DFT results

Within r2SCAN on HSE06 geometries, N at the O position complexed with Si at the Ga position (N_{O}–Si_{Ga}) in IGZO [P2/m, #10] (Ga and Zn ordered in rows, charge +1, spin 1/2, on the O site with 2 Ga and 2 Zn at a mean 2.03 Å, about C1 symmetry, nucleus: In with 6 O at 2.13 to 2.28 Å, 3.26 Å from the atom with the most spin) (remark: the sign means little, as η is near 1) is found to have a CQ(¹¹⁵In) of 162 MHz.
Within DD-PBE0 on HSE06 geometries, F at the O position complexed with Mg at the In position (F_{O}–Mg_{In}) in bixbyite indium oxide [Ia-3, #206] (charge +1, spin 1/2, on the In site with 6 O at a mean 2.18 Å, about C1 symmetry, nucleus: In with 6 O at 2.14 to 2.19 Å, 2.19 Å from the atom with the most spin) is found to have a CQ(¹¹⁵In) of -94.0 MHz and a spin density integrated over the atom's Voronoi cell of -0.009 electrons.